compound	system	functional	remark	r(Ru–O) for the bond formed, product structure [Å]
methylated amorphous SiO2 with 2.8 × 10¹⁴ Si-CH3/cm² and 1.4 × 10¹⁴ OH/cm² (SiOCH model)	reaction O-H* + RuCpEt(CO)2 → O-RuEt(CO)2* + CpH (RuCpEt(CO)2 = dicarbonyl(cyclopentadienyl)(ethyl)ruthenium), 1.45 nm² cell	r2SCAN+rVV10	one patch of a glass that a learned potential made; the slab may have a lower form	1.95